First-principles data

With r2SCAN, we obtain for Zrᵢ diffusion in HfO₂ (hafnium oxide) in Pca2₁ (path: the lowest for long-range travel along one line, charge +4) (remark: depends on the cell's size; a rival form or path lies close; not checked against measurements) a ΔP_min, lowest principal value of the transition-state elastic dipole tensor less the orientational average of the ground-state one (P > 0 for expansion) of -16.3 eV, an intermediate principal value of the saddle-point elastic dipole tensor relative to the orientation-averaged ground state (positive = expansive) of -6.3 eV and a ΔP_max, largest principal elastic dipole of the transition state after subtracting the orientation-averaged ground-state dipole (positive for dilatation of the crystal) of 6.2 eV.
With DD-r2SCAN, we obtain for N migration by the vacancy mechanism in diamond cubic Si in Fd-3m (path: the lowest for long-range travel, on Si's site, paired with a vacancy of Si, charge 0) (remark: the same calculation in r2SCAN missed its lab check) a ΔP_min, lowest principal value of the transition-state elastic dipole tensor less the orientational average of the ground-state one (P > 0 for expansion) of -9.2 eV, an intermediate principal value of the saddle-point elastic dipole tensor relative to the orientation-averaged ground state (positive = expansive) of 9.5 eV and a ΔP_max, largest principal elastic dipole of the transition state after subtracting the orientation-averaged ground-state dipole (positive for dilatation of the crystal) of 24.3 eV.